Computed values

interstitial N2 molecule in a-InGaO with In:Ga = 3:1, charge 0, as an N2 molecule, with N bonded to no metal, and N bonded to no metal
functional: r²SCAN
remark: a learned potential made the glass
d(N–N): 1.095 Å
ω_max of the defect (harmonic, host fixed): 2368 cm⁻¹
average Bader charge of those N atoms: -0.05 e

interstitial N2 molecule in a-InZnO with In:Zn = 1:5, charge 0, as an N2 molecule, with N bonded to Zn at 2.46 Å, and N bonded to Zn at 2.18 Å
functional: r²SCAN
remark: a learned potential made the glass
d(N–N): 1.098 Å
ω_max of the defect (harmonic, host fixed): 2333 cm⁻¹
average Bader charge of those N atoms: -0.07 e

interstitial N2 molecule in a-InGaO with In:Ga = 1:2, charge 0, as an N2 molecule, with N bonded to In at 2.56 Å, and N bonded to no metal
functional: r²SCAN
remark: a learned potential made the glass
d(N–N): 1.094 Å
ω_max of the defect (harmonic, host fixed): 2371 cm⁻¹
average Bader charge of those N atoms: -0.06 e

interstitial N2 in a-InGaZnO with In:Ga:Zn = 3:1:2, charge 0, as an N2 molecule, with N bonded to no metal, and N bonded to In at 2.47 Å
functional: r²SCAN
remark: a learned potential made the glass
d(N–N): 1.099 Å
ω_max of the defect (harmonic, host fixed): 2312 cm⁻¹
average Bader charge of those N atoms: -0.10 e

amorphous InGaZnO4 containing one interstitial N2 molecule, charge 0, as an N2 molecule, with N bonded to no metal, and N bonded to no metal
functional: r²SCAN
remark: a learned potential made the glass
d(N–N): 1.099 Å
ω_max of the defect (harmonic, host fixed): 2330 cm⁻¹
average Bader charge of those N atoms: -0.06 e

interstitial N2 in a-InGaZnO with In:Ga:Zn = 1:4:1, charge 0, as an N2 molecule, with N bonded to no metal, and N bonded to no metal
functional: r²SCAN
remark: a learned potential made the glass
d(N–N): 1.092 Å
ω_max of the defect (harmonic, host fixed): 2402 cm⁻¹
average Bader charge of those N atoms: -0.05 e